Simulation summary

r2SCAN+rVV10 gives CH₄/a-HfO₂, clean amorphous surface (intact molecule, surface coverage 0.84 nm^-2) (remark: one small patch, and a learned potential made the glass) a shortest bond from adsorbate C to surface Hf of 2.77 Å and a largest change in C-H bond length on adsorption of 0.012 Å.